Q: What does r²SCAN+rVV10 give for P4S6 [P21/c]?
A: The mean P Bader volume is 17.0 Å3 and the mean S Bader volume is 27.8 Å3.

Task: estimate the DFT (r2SCAN) result for zirconium oxide [Pnma].
Answer: mean Zr Bader volume 10.0 Å3 and mean O Bader volume 12.9 Å3